DFT results

amorphous In-Ga-Zn oxide (In:Ga:Zn = 2:3:1), Ga atom (bonded to 4 O at 1.82 to 1.91 Å) (the higher in coupling of 2 such), defect-free, quenched sample 7; r2SCAN with semicore states (remark: such values missed their lab check; a learned potential made the glass; the sign means little, as η is near 1); quadrupole coupling C_Q of ⁷¹Ga 27.1 MHz
amorphous indium-gallium oxide (2:1 In:Ga), Ga atom (bonded to 4 O; 3.69 Å from the defect) at interstitial H (charge -1; as H on metal; nearest metals In at 1.9 Å, In at 2.0 Å, In at 2.3 Å, Ga at 3.2 Å and In at 3.3 Å); HSE06 on r2SCAN geometries (remark: such values missed their lab check; a learned potential made the glass; usually not the lowest form at this charge; the sign means little, as η is near 1); quadrupole coupling C_Q of ⁷¹Ga -16.3 MHz
amorphous gallium-zinc oxide (1:1 Ga:Zn), Ga atom (bonded to 4 O at 1.81 to 1.89 Å) (the lower in coupling of 2 such), defect-free, melt-quenched sample 6; r2SCAN with semicore states (remark: such values missed their lab check; a learned potential made the glass); quadrupole coupling C_Q of ⁷¹Ga -22.9 MHz
Ga2O3 with an amorphous structure, Ga atom (bonded to 5 O; 3.48 Å from the defect) at an O vacancy with one H 2.5 Å away (charge -1; as H on metal; the missing O was bonded to 3 Ga; the metals nearest to the vacant site are Ga at 1.1 Å, Ga at 1.6 Å, Ga at 2.5 Å, Ga at 3.1 Å and Ga at 3.4 Å); LAK on r2SCAN geometries (remark: such values missed their lab check; a learned potential made the glass; metals trap two of the electrons); quadrupole coupling C_Q of ⁷¹Ga 13.9 MHz
amorphous indium-gallium oxide (1:2 In:Ga), Ga atom (bonded to 4 O; 3.59 Å from the defect) at an O vacancy (charge +2; the missing O was bonded to 1 In and 2 Ga; nearest metals In at 2.4 Å, Ga at 2.5 Å, Ga at 2.6 Å, Ga at 2.8 Å and Ga at 3.2 Å); HSE06 on r2SCAN geometries (remark: such values missed their lab check; a learned potential made the glass; includes a lasting rearrangement of the glass); quadrupole coupling C_Q of ⁷¹Ga 19.3 MHz
amorphous indium-gallium oxide (1:5 In:Ga), Ga atom (bonded to 5 O; 3.82 Å from the defect) at interstitial H (charge +1; as a hydroxyl; nearest metals Ga at 2.3 Å, Ga at 2.5 Å, In at 2.5 Å, Ga at 2.6 Å and Ga at 3.0 Å); HSE06 on r2SCAN geometries (remark: such values missed their lab check; a learned potential made the glass); quadrupole coupling C_Q of ⁷¹Ga -12.3 MHz
amorphous gallium-zinc oxide (5:1 Ga:Zn), Ga atom (bonded to 4 O; to 5 O without the defect; 3.85 Å from the defect) at interstitial H (charge -1; as H on metal; nearest metals Ga at 1.5 Å, Zn at 2.0 Å, Ga at 3.0 Å, Ga at 3.3 Å and Ga at 3.3 Å); HSE06 on r2SCAN geometries (remark: such values missed their lab check; a learned potential made the glass; usually not the lowest form at this charge; includes a lasting rearrangement of the glass); quadrupole coupling C_Q of ⁷¹Ga 29.4 MHz
amorphous Ga-Zn oxide (Ga:Zn = 2:1), Ga atom (bonded to 5 O; 3.92 Å from the defect) at an O vacancy holding one H (charge +1; as H on metal; the missing O was bonded to 2 Ga and 1 Zn; nearest metals Ga at 1.6 Å, Zn at 1.9 Å, Ga at 2.1 Å, Zn at 3.4 Å and Zn at 3.7 Å); r2SCAN (remark: such values missed their lab check; a learned potential made the glass); quadrupole coupling C_Q of ⁷¹Ga -21.7 MHz; field-gradient asymmetry η 0.68
a-InGaZnO (In:Ga:Zn = 1:2:1), Ga atom (bonded to 4 O at 1.86 to 1.88 Å), defect-free, melt-quenched sample 7; LAK on r2SCAN geometries (remark: such values missed their lab check; a learned potential made the glass); quadrupole coupling C_Q of ⁷¹Ga 13.3 MHz
amorphous indium-gallium oxide (1:1 In:Ga), Ga atom (bonded to 5 O; 3.64 Å from the defect) at interstitial H (charge -1; as H on metal; nearest metals Ga at 1.5 Å, Ga at 2.6 Å, Ga at 2.9 Å, In at 2.9 Å and Ga at 3.0 Å); LAK on r2SCAN geometries (remark: such values missed their lab check; a learned potential made the glass; usually not the lowest form at this charge; includes a lasting rearrangement of the glass); quadrupole coupling C_Q of ⁷¹Ga 20.8 MHz
a-InGaZnO (In:Ga:Zn = 3:2:1), Ga atom (bonded to 4 O; 3.40 Å from the defect) at interstitial H (charge -1; as H on metal; nearest metals Ga at 1.6 Å, Zn at 1.8 Å, Ga at 2.9 Å, Ga at 3.2 Å and In at 3.4 Å); LAK on r2SCAN geometries (remark: such values missed their lab check; a learned potential made the glass; usually not the lowest form at this charge); quadrupole coupling C_Q of ⁷¹Ga 25.2 MHz
amorphous In-Ga-Zn oxide (In:Ga:Zn = 2:1:2), Ga atom (bonded to 4 O; to 5 O without the defect; 2.06 Å from the defect) at an O vacancy (charge +2; the missing O was bonded to 2 In, 1 Ga and 1 Zn; nearest metals Ga at 2.1 Å, Zn at 2.4 Å, In at 2.4 Å, In at 2.7 Å and Ga at 3.0 Å); HSE06 on r2SCAN geometries (remark: such values missed their lab check; a learned potential made the glass; includes a lasting rearrangement of the glass); quadrupole coupling C_Q of ⁷¹Ga -22.2 MHz
a-InGaZnO (In:Ga:Zn = 1:4:1), Ga atom (bonded to 4 O at 1.79 to 1.88 Å), defect-free, melt-quenched sample 4; LAK on r2SCAN geometries (remark: such values missed their lab check; a learned potential made the glass); quadrupole coupling C_Q of ⁷¹Ga -19.6 MHz